DFT results

## Si segregant at the coincidence interface between Mo(110) and β-Si3N4(0001), one solute atom per 1.05 nm², matched at 15:2 surface cells, rotated by 19.5°, Si3N4 strained by 3.6% and 1.5%
r2SCAN results
remark: not checked against measurements; an idealized interface, with no sites tried inside the Si3N4; the fracture surfaces are metastable; the parted face has a broken bond, near which the guest sits; includes a transfer of charge that parted faces wouldn't have
fracture-surface segregation energy of a solute from a substitutional site in bulk Mo to the Si3N4 fracture surface, negative if bound: -1.11 eV

## Ga at the Σ5 (001) twist grain boundary in bcc Mo, one solute atom per 0.99 nm²
r2SCAN results
remark: not checked against measurements
solute energy at the fracture surface, left in place after cleavage, relative to substitutional solution in bulk Mo (negative = segregates): -1.59 eV